With r²SCAN+rVV10, we obtain for the reaction MoO2Cl* + H2 → MoHO2* + HCl on AlN(0001), with NH2 on three in four of the top Al atoms and NH3 on the rest, carrying the product of N-H* + MoO2Cl2 → N-MoO2Cl* + HCl (1.00 nm² cell) (remark: not checked against measurements; the adsorbed by-product has given its proton to another atom; the polar slab has an unscreened field; the precursor's own reaction is doubtful; the reference surface relaxed to a lower form) a reaction energy with the products still adsorbed, referenced to the separated reactants of 1.20 eV and an energy of desorption of the volatile product of 0.64 eV.